Computed values

[DFT (PBEsol)] wurtzite InAs in P63mc: lowest zone-center optical phonon frequency (negative if imaginary) = 38.35 1/cm
[SevenNet-l3i5 (machine-learned potential)] B2 CoFe, (001) biaxial strain, ε = +1%: lowest zone-center optical phonon frequency (negative if imaginary) = 171.9 1/cm
[DFT (r2SCAN)] zinc-blende CdTe in F-43m, +1.5% biaxial strain in the (001) plane: lowest zone-center optical phonon frequency (negative if imaginary) = 133.0 1/cm
[PBE+D3(BJ)] As2Sr2CaCu2O8 in I4/mmm: lowest zone-center optical phonon frequency (negative if imaginary) = -330.2 1/cm
[DFT (PBE)] B2 WMo, under uniaxial strain of -1.5% in the [111] direction: lowest zone-center optical phonon frequency (negative if imaginary) = 178.9 1/cm
[DFT (PBEsol)] C, atomically thin sheet, strained +0.8% along both in-plane axes: lowest zone-center optical phonon frequency (negative if imaginary) = 877.6 1/cm
[GFN1-xTB (tight binding)] In₄PAs₃ in Cmm2, +3.6% (100) biaxial strain, out-of-plane dimension fixed: lowest zone-center optical phonon frequency (negative if imaginary) = 39.93 1/cm
[DFT (PBE)] In₄Al₄P₄Sb₃As in R3m: lowest zone-center optical phonon frequency (negative if imaginary) = 46.70 1/cm